| Crystal | Symmetry | Theory | Average of the 6 shortest interatomic distances from the Na site [angstrom] |
|---|---|---|---|
| monoclinic Na₄HClBr₂ | P2/m, monoclinic | PBEsol | 2.827 |
| RbNaCu4Cl4I2 | Pm | HSE06 | 3.127 |
| monoclinic Na₂MgZrSeS₃ | Pm, monoclinic | PBEsol | 2.877 |